DFT results

HfNb2VO8 [Pmmm] by PBE+U → density of states within about 0.4 eV of the Fermi level 0.233 states/eV per atom, spin polarisation near the Fermi level 15.05 %, largest spin moment on one atom 1.843 μB
hexagonal close-packed calcium by RPBE (remark: doubtful) → density of states within about 0.4 eV of the Fermi level 1.294 states/eV per atom
Ta6GeSi [Pm-3], indium dopant on a silicon site, 1 out of 4 by GGA-PBEsol → density of states within about 0.4 eV of the Fermi level 0.903 states/eV per atom
MoSi3C4 [P3m1], neutral carbon self-interstitial, 32 atoms/cell by GFN1-xTB (tight binding) → density of states within about 0.4 eV of the Fermi level 0.311 states/eV per atom
PdNiGaAs [Pmn21], platinum dopant on a palladium site, 1 out of 8 by r²SCAN → density of states within about 0.4 eV of the Fermi level 0.333 states/eV per atom
HfZrN2 [P-6m2] by LDA → density of states within about 0.4 eV of the Fermi level 0.245 states/eV per atom
AgAu3Cd4Sb4 [P-43m] by GGA-PBE (remark: doubtful) → density of states within about 0.4 eV of the Fermi level 0.348 states/eV per atom
Nb2Mo2SSe7 [P3m1] by LDA (remark: doubtful) → density of states within about 0.4 eV of the Fermi level 0.388 states/eV per atom
delta′-NbN [P63/mmc], neutral N vacancy, 36-atom cell by GGA-PBEsol → density of states within about 0.4 eV of the Fermi level 0.289 states/eV per atom
HfZr3N4 [Cmmm], P substituting for N (next to 2 Hf and 4 Zr), 12.5% P by GGA-PBEsol → density of states within about 0.4 eV of the Fermi level 0.313 states/eV per atom
NbMoS4 [P-6m2] by PBE+D3(BJ) → density of states within about 0.4 eV of the Fermi level 0.361 states/eV per atom
C14 TaCo2 [P63/mmc] by GGA-PBEsol → density of states within about 0.4 eV of the Fermi level 1.400 states/eV per atom
HfTiSSe3 [P3m1] by r²SCAN+rVV10 → density of states within about 0.4 eV of the Fermi level 0.138 states/eV per atom
NiSi2 [Fm-3m], As substituting for Si, 1 in 16 by GGA-PBE → density of states within about 0.4 eV of the Fermi level 0.291 states/eV per atom
PbSi11 [P3m1], As substituting for Si (site 5 of 11), 1 in 44 by r²SCAN → density of states within about 0.4 eV of the Fermi level 0.126 states/eV per atom
Li2RhPtGa4 [R-3m], tin dopant on a gallium site (14-fold site), +2% equibiaxial strain in (0001) ∥ cubic {111}, replacing 1 in every 16 by r²SCAN → density of states within about 0.4 eV of the Fermi level 0.303 states/eV per atom